Simulation summary

| compound | case | method | result |
|---|---|---|---|
| Si0.5Ge0.5(100)-(2×1), with one H on each dimer atom, then modified (added O: 3.3 per nm²) | recoil ejection of O from the surface, kick along the outward normal to the O atom, which has 2 O-Si bonds to the surface and lies 1.36 Å below the highest atom, 1.22 nm² cell at 0 K, one trajectory after a recoil of 12.35 eV | r²SCAN molecular dynamics | kinetic energy of the O along the normal (at 4.53 fs) 10.54 eV; kinetic energy of the O along the normal (at 9.65 fs) 7.45 eV; kinetic energy of the O along the normal (at 14.75 fs) 5.12 eV; kinetic energy of the O along the normal (at 22.11 fs) 3.31 eV; kinetic energy of the O along the normal (at 30.63 fs) 2.10 eV; kinetic energy of the O along the normal (at 42.92 fs) 1.01 eV |
| initially clean Al(111) surface with O at a coverage of 14.5 × 10¹⁴ cm⁻² | recoil ejection of O from the surface, outward normal impulse on an outermost oxygen atom bound to the surface via 3 aluminum neighbors, recoil energy 11.43 eV, one trajectory in a 0.83 nm² simulation cell at 0 K | r²SCAN molecular dynamics | kinetic energy of the O along the normal (at 56.41 fs) 1.35 eV |